Simulation summary

Cd₄ZnSe₅ in R3̄m, #166 by SevenNet-l3i5 (machine-learned potential) → volume 22.9 Å3/atom